Q: What does HSE03 give for Fe₃SnAl₂ (P4/mmm) (on the lattice of Fe3GaAl2) (remark: doubtful: the cell isn't fully relaxed)?
A: The density of states within about 0.2 eV of the Fermi energy is 0.442 states/eV per atom, the spin polarisation of the electronic states near the Fermi level is -57.74 % and the largest local magnetic moment (spin contribution) is 2.669 μB.

Q: What does PBEsol give for LuScAl2O6 (R3) (remark: doubtful)?
A: The average electron effective mass is 3.72 m0.

Q: What does HSE06+BSE give for BaSrY₄O₈ (F4̄3m)?
A: The refractive index at 589 nm including excitonic effects is 2.012.

Task: estimate the LDA result for Ni₃Ag₂Bi (P6̄m2).
Answer: density of states within about 0.2 eV of the Fermi energy 0.825 states/eV per atom

Task: estimate the r²SCAN result for Sr₂MgSb₂ (Cmc2₁) (-1.6% uniaxial strain along [001]).
Answer: strain energy per atom 0.750 meV per atom and σ (uniaxial, tension positive) -0.430 GPa

Task: estimate the PBE0 result for ScTeH (P6̄m2).
Answer: calculated bandgap energy 1.83 eV

Q: What does SevenNet-l3i5 (machine-learned potential) give for MoFe₂ScN (P4/mmm) (on the lattice of MoFe2GaN) (remark: without LO-TO splitting)?
A: The top zone-centre optical mode is 656 cm⁻¹.

Q: What does r2SCAN+SOC give for SnGe₄Si₇ (P3m1)?
A: The atomic volume is 22.0 Å3/atom.

Q: What does TASK give for InGaAl₂SbAs₃ (Cm)?
A: The directionally averaged hole effective mass (harmonic mean) is 0.195 m0.

Task: estimate the optB88-vdW result for ScMoB₂ (Amm2).
Answer: density of states within about 0.2 eV of the Fermi energy 0.385 states/eV per atom and Fermi-surface average of v_F 4.223 10⁵ m/s

Q: What does WC give for Ga₂AlN₂P (P3m1)?
A: The density of states within about 0.4 eV of the Fermi energy is 0.063 states/eV per atom.

Task: estimate the HSE03 result for Mo₂S₂SeTe (P1).
Answer: calculated bandgap energy 0.97 eV